Crystal, Space group, Case, Method, Result
Ca2LaAu2, -, "(101)-oriented slab, approximately 8 Å thick, indexed in the ordered unit cell, with Mg on the outermost Ca sites", DFT-HSE06, theoretical band gap 0.00 eV
Ta2WMn, Pmma, -, DFT-r2SCAN, formation energy -0.06 eV/atom
BaSiSe3, C2/m, "As substituting for Se (3-fold site), 4.17% As", DFT-PBEsol, net spin moment of the cell 1 μB; largest spin moment on one atom 0.301 μB
PH4Br, P4/nmm, "H_i[0] center, 48-atom simulation cell, with respect to the elemental phases", PET-OMat-S+D3(BJ) (machine-learned potential), formation energy 0.56 eV
CdVO3, Pnma, "(100) surface, 21.4 Å film", BEEF-vdW, largest spin moment on one atom 0.967 μB
RaFAt, P4/nmm, "Cl_F center, on 1 of 8 sublattice sites", DFT-HSE06, theoretical widest gap near the Fermi level 3.942 eV; theoretical gap between filled and empty levels 3.942 eV
Lu2Zr2O7(110), C2/m, film 5.4 angstroms in thickness, DFT-r2SCAN, ionization potential 6.78 eV
Hf2Sn(001), I4/mmm, film 9.6 angstroms in thickness, DFT-PBEsol, work function 3.92 eV
Ti3FeAl3Si2, P31m, "Ni_Si center, on 1 of 6 sublattice sites", DFT-PBEsol, density of states within about 0.4 eV of the Fermi level 0.669 states/eV per atom
ordered Mg0.25Zn0.75Se, P-43m, -, DFT (LDA), theoretical widest gap near the Fermi level 1.469 eV; theoretical gap between filled and empty levels 1.469 eV
Cs2Rb2RhO4, Cm, -, vdW-DF-cx, largest spin moment on one atom 1.491 μB; energy of mixing from Cs4RhO4 and Rb4RhO4 in the C2/m structure 6.811 meV/atom
GaAlSe3, -, "Al_Ga[0] center in a sheet, 60-site supercell", DFT-r2SCAN, height between the outermost atoms 7.194 Å; mean outward shift of the defect site's first shell of neighbours -0.015 Å; largest shift of a host atom 0.041 Å